Formula; Symmetry; System; Method; Average outward displacement of the defect's nearest neighbors [Å]; Displacement d_max of the most displaced host atom [Å]
Hf2ZrSe6; C2/m; neutral Se vacancy (next to 1 Hf and 2 Zr), 27-atom cell; r2SCAN+D3(BJ); 0.337; 0.356
triclinic Ga5InN6; P1; neutral V_Ga center (site 2 of 5), 24-atom supercell; r²SCAN; 0.149; 0.197
rock-salt BaS; -; neutral V_Ba center, 32-atom supercell; GGA-PBE; 0.167; 0.167
cubic CoScTe; P-43m; neutral Te_Sc center (10-fold site), 24-atom supercell; GGA-PBEsol; -0.007; 0.032
monoclinic B3N2P; Cm; neutral P_N center (site 4 of 4), 36-atom supercell; GGA-PBEsol; 0.226; 0.284
monoclinic TaBiS4; Cm; neutral V_Bi center, 36-atom supercell; r2SCAN+D3(BJ); 0.020; 0.908
monoclinic ordered Si0.5Ge0.5; C2/m; neutral V_Ge center (site 2 of 3), 36-atom supercell; r²SCAN; -0.222; 0.321
tetragonal ordered Mg0.5Zn0.5O; P-4m2; neutral V_Zn center, 32-atom supercell; DFT-LDA; 0.234; 0.238
monoclinic AlIn6; C2/m; neutral V_Al center, 35-atom supercell; GGA-PBE; -0.083; 0.226
Zn6S2Se3Te; Pm; neutral S vacancy (site 2 of 2), 24-atom cell; r²SCAN; -0.053; 0.690
monoclinic PdSeS; P21/c; neutral Pd_Se center, 24-atom supercell; rVV10; -0.126; 0.485
orthorhombic Al4Cu2CoIr; Cmm2; neutral V_Al center (site 3 of 3), 32-atom supercell; GGA-PBEsol; -0.030; 0.097